Relaxed structures from a DFT study of the reaction GeH2* → GeH* + H* (decomposition of an adsorbed fragment; the group's H moves to a surface Si atom that is two bonds from its site) bridging the two atoms of one dimer (Si and Si) on otherwise clean Si0.5Ge0.5(001)-2×1, strained to the lattice of Si (−2.0%)

They can include metastable forms and reference structures, such as a clean host or a free molecule. Learned potentials proposed many of the starting structures, and made any amorphous part.

A slab (Ge56H34Si57), relaxed in r2SCAN+rVV10 with the first 64 atoms held:
147
Lattice="15.3748 0 0 0 15.3748 0 0 0 25" pbc="T T F"
H 1.922 0.803 6.033
H 5.766 0.766 6
H 9.609 0.803 6.033
H 13.453 0.766 6
H 1.922 3.04 6.033
H 9.609 3.04 6.033
H 5.766 3.078 6
H 13.453 3.078 6
H 1.922 4.647 6.033
H 5.766 4.647 6.033
H 9.609 4.61 6
H 13.453 4.61 6
H 1.922 6.884 6.033
H 5.766 6.884 6.033
H 9.609 6.921 6
H 13.453 6.921 6
H 1.922 8.453 6
H 5.766 8.453 6
H 9.609 8.453 6
H 13.453 8.491 6.033
H 13.453 10.728 6.033
H 1.922 10.765 6
H 5.766 10.765 6
H 9.609 10.765 6
H 1.922 12.335 6.033
H 5.766 12.335 6.033
H 9.609 12.297 6
H 13.453 12.335 6.033
H 1.922 14.571 6.033
H 5.766 14.571 6.033
H 9.609 14.609 6
H 13.453 14.571 6.033
Si 1.922 1.922 7.018
Ge 5.766 1.922 7.018
Si 9.609 1.922 7.018
Ge 13.453 1.922 7.018
Si 1.922 5.766 7.018
Si 5.766 5.766 7.018
Ge 9.609 5.766 7.018
Ge 13.453 5.766 7.018
Ge 1.922 9.609 7.018
Ge 5.766 9.609 7.018
Ge 9.609 9.609 7.018
Si 13.453 9.609 7.018
Si 1.922 13.453 7.018
Si 5.766 13.453 7.018
Ge 9.609 13.453 7.018
Si 13.453 13.453 7.018
Si 0 1.922 8.424
Ge 3.844 1.922 8.424
Si 7.687 1.922 8.424
Ge 11.531 1.922 8.424
Ge 0 5.766 8.424
Si 3.844 5.766 8.424
Ge 7.687 5.766 8.424
Ge 11.531 5.766 8.424
Ge 0 9.609 8.424
Si 3.844 9.609 8.424
Si 7.687 9.609 8.424
Si 11.531 9.609 8.424
Ge 0 13.453 8.424
Ge 3.844 13.453 8.424
Si 7.687 13.453 8.424
Si 11.531 13.453 8.424
Si 7.675 0.001 9.785
Si 15.325 0.028 9.808
Ge 7.652 3.819 9.836
Si 11.578 3.844 9.836
Ge 15.325 3.814 9.842
Si 3.882 3.867 9.781
Ge 3.849 7.686 9.823
Ge 11.545 7.719 9.845
Si 15.364 7.687 9.814
Ge 3.869 11.503 9.828
Si 7.698 11.527 9.777
Si 11.553 11.532 9.779
Si 15.357 11.536 9.82
Ge 3.834 0 9.872
Ge 7.683 7.71 9.861
Ge 11.557 15.345 9.858
Si 1.85 0.026 11.147
Ge 1.972 3.813 11.143
Si 1.884 7.715 11.136
Si 1.901 11.511 11.117
Si 9.624 11.524 11.096
Si 9.567 15.351 11.146
Ge 9.632 3.797 11.181
Si 9.625 7.721 11.21
Si 13.481 0.007 11.293
Ge 5.722 3.843 11.312
Si 13.429 3.815 11.296
Ge 13.494 7.717 11.296
Ge 5.821 11.514 11.282
Ge 13.454 11.56 11.281
Ge 5.798 15.373 11.306
Ge 5.753 7.686 11.356
Si 9.611 13.423 12.448
Si 1.92 1.894 12.522
Si 9.59 1.851 12.532
Ge 1.924 5.79 12.532
Si 1.906 9.626 12.462
Si 9.599 9.65 12.499
Ge 1.899 13.445 12.495
Ge 9.595 5.784 12.581
Si 13.436 1.919 12.681
Ge 13.521 5.739 12.737
Si 13.503 9.637 12.721
Si 13.477 13.497 12.72
Ge 5.72 1.914 12.803
Ge 5.773 5.747 12.832
Ge 5.754 9.623 12.82
Ge 5.764 13.437 12.781
Ge 11.462 1.835 14.041
Ge 0.036 1.867 14.035
Si 0.104 9.547 13.994
Si 7.824 9.648 14.04
Ge 11.485 9.615 13.997
Si 3.672 9.699 14.028
Si 7.825 13.406 13.997
Ge 11.44 13.577 13.995
Si 3.688 1.994 14.076
Ge 7.766 2.027 14.147
Ge 11.543 5.801 14.144
Si 0.101 5.918 14.112
Si 3.738 13.271 14.077
Si 0.037 13.579 14.071
Ge 3.764 5.63 14.216
Ge 7.785 5.697 14.214
Si 8.741 -0.001 14.83
Si 0.949 3.892 14.84
Si 2.797 7.691 14.811
Si 0.939 11.572 14.775
Si 10.536 3.828 14.885
Ge 2.857 15.308 14.881
Si 8.344 7.746 15.279
Si 10.89 7.744 15.3
Si 8.427 11.545 15.276
Ge 10.87 11.584 15.281
Si 0.568 7.77 15.519
Ge 0.476 0.003 15.689
Ge 3.204 3.74 15.746
Ge 3.212 11.48 15.657
Ge 11.016 15.369 15.686
Ge 8.295 3.83 15.815
H 7.846 11.576 16.648
Ge 9.615 7.857 17.324
H 9.615 6.278 17.422
